DFT results

Q: What does DFT-PBEsol give for a W_Zr center (site 2 of 3) in Hf5Zr3C8 (No. 156) (on 1 of 9 sublattice sites)?
A: The electronic DOS in a window of about ±0.4 eV centered on the Fermi energy is 0.251 states/eV per atom.

Q: What does DFT-PBEsol give for Ti3Ir2CoInGaAl (No. 6)?
A: The average distance from Ga to its 12 nearest neighbors is 2.748 Å and the average distance from In to its 12 nearest neighbors is 2.864 Å.

Q: What does revTPSS give for a (110) slab of pyrite-type MgTe2 (7.4 Å thin film)?
A: The CBM depth below vacuum is 3.75 eV.

Q: What does MACE-MPA-0 (machine-learned potential) give for Cs4STe (No. 166)?
A: The shear modulus (VRH average) is 5.83 GPa, the Hill-averaged Young's modulus is 15.49 GPa, the Poisson's ratio νH in the Hill approximation is 0.328, the vL (polycrystal) is 2.495 km/s, the vt (polycrystal) is 1.264 km/s and the elastic-constant Debye temperature TD is 112.7 K.